{"formula": "Mn2Li6ON2S", "sg": "P4bm", "xc": "DFT (r2SCAN)", "ΔE_f [eV per atom]": -1.1}
{"formula": "BaPdAl2O5", "sg": "Ama2", "xc": "DFT (r2SCAN)", "ρ_calc [g/cm^3]": 4.80, "signed distance to the hull of all other phases (positive above) [meV per atom]": 91, "E_coh [eV per atom]": 5.68}
{"formula": "NaZnBi intermetallic", "sg": "F-43m", "xc": "r2SCAN+rVV10", "ρ_calc [g/cm^3]": 6.69, "signed distance to the hull of all other phases (positive above) [meV per atom]": 31, "E_coh [eV per atom]": 2.03, "density of states at the Fermi level [per eV per atom]": 0.01}
{"formula": "barium antimonide (Ba3Sb4)", "sg": "P4_1", "xc": "the learned potential PET-MAD, at its own relaxed structure and not DFT's", "mean atomic volume of the MLFF-optimized structure [Å3/atom]": 40.74, "formation energy ΔE_f with structures relaxed and evaluated by a machine-learned interatomic potential [eV per atom]": -1.003, "formation energy with respect to competing phases, with relaxations and energies from the same ML interatomic potential [meV per atom]": 103}
{"formula": "cobalt gold oxide (Co3AuO6)", "sg": "P2/m", "xc": "hybrid DFT (HSE06)", "net spin moment [μB/atom]": 0.0}
{"formula": "SrHgSb2O7", "sg": "P4122", "xc": "hybrid DFT (HSE06)", "ΔE_f [eV per atom]": -1.6}
{"formula": "ReFeNi2", "sg": "C2/m", "xc": "DFT (r2SCAN)", "remark": "the magnetic order is undecided", "maximum magnetic moment on an individual atom [μ_B]": 3.30, "net magnetization [T]": 1.00, "magnitude of the spin polarization at the Fermi level [%]": 35, "min(E_non-FM) − E_FM [meV per magnetic atom]": 0.0}
{"formula": "KPdSb2", "sg": "R3m", "xc": "r2SCAN+rVV10", "B_0 [GPa]": 41}
{"formula": "CrHo2O2S4", "sg": "P-1", "xc": "r2SCAN+rVV10", "volume per atom [Å3/atom]": 18}
{"formula": "GeMoO5", "sg": "P2_1/c", "xc": "r2SCAN+rVV10", "ΔE_f [eV per atom]": -1.9}
{"formula": "vanadium zinc silicide (V4ZnSi3)", "sg": "R3", "xc": "DFT (r2SCAN)", "net spin moment [μB/atom]": 0.0}
{"formula": "Fe2WO6", "sg": "Pbcn", "xc": "r2SCAN+U", "net spin moment [μB/atom]": 0.0}